Calculated properties

r2SCAN+rVV10 predicts that the reaction Hf(NMe2)4 → C8H23HfN4* + H* (by C-H scission; Hf(NMe2)4 = tetrakis(dimethylamido)hafnium) at a full inhibitor layer of thiophene (bound by thiophene → C4H4S*; 2.5 per nm²), less one molecule per cell, on clean Ru(0001) surface (cell footprint 1.57 nm²) has a transition-state C–H distance (reacting atoms) of 1.54 Å, a transition-state H–Ru distance (reacting atoms) of 1.68 Å and a transition-state C–Ru distance (reacting atoms) of 2.29 Å.